DFT results

MACE-MPA-0 (machine-learned potential) predicts that the neutral point defect Zr_Hf (site 2 of 2) in orthorhombic ordered Hf0.75Zr0.25O2 (Amm2, No. 38) (24-atom cell, from the pure elements) has a formation enthalpy of 0.61 eV. r²SCANh predicts that zincblende Si0.5Ge0.5 (110) (F-43m, No. 216) (9.9 Å film, hydrogen-capped) has an electron affinity of 3.13 eV. DFT (PBEsol) gives rhombohedral Cu3TaSeS3 (R3m, No. 160) a directional harmonic mean hole mass ⟨1/mh*⟩⁻¹ of 0.685 m_0, a modulus of rigidity (Hill average) of 27.52 GPa, a polycrystalline Young's modulus (Hill) of 68.36 GPa, a maximum phonon frequency at Γ (simulation cell) of 411.6 cm-1, an energy relative to the composition-weighted average of Cu3TaSe4 and Cu3TaS4 in their P-43m forms of -3.183 meV/atom and a Poisson's ratio νH in the Hill approximation of 0.242. PBE0@PBE predicts that a nanosheet of rhombohedral BiSbSTe2 (R3m, No. 160) (1 layer) (remark: doubtful) has an electron affinity of 3.82 eV. PET-OMat-S (machine-learned potential) predicts that trigonal VGaSb (P3112, No. 151) has an average volume per atom of 17.2 Å³/atom. DFT (PBE) predicts that hexagonal Gd2O3 (0001) (P-3m1, No. 164) (11.9 Å film) has an IP of 5.86 eV. DFT-LDA predicts that monoclinic Co3Ni2Si10 (C2/m, No. 12) has a formation energy per atom of -0.50 eV/atom. DFT (PBE) gives trigonal SrZn2As2 (11-20) (P-3m1, No. 164) (6.4 Å film) a surface energy γ of 0.56 J m⁻². r²SCAN+D3(BJ) gives a nanosheet of orthorhombic Cu2SO4 (Fddd, No. 70) (2 layers) an effective mass of electrons of 0.79 m_0. DFT-LDA gives orthorhombic Ba4BiAs (Cmcm, No. 63) (remark: doubtful: it includes the strain energy of another functional's geometry) a formation energy per atom of -0.82 eV/atom. r2SCAN meta-GGA gives NbTa2VSe8 (P-1) (remark: not the ground state) an average volume per atom of 22.2 Å³/atom. MACE-MPA-0 (machine-learned potential) predicts that monoclinic Co2GeS2Se (001) (P21, No. 4) (16.6 Å film) has a surface energy γ of 0.70 J m⁻².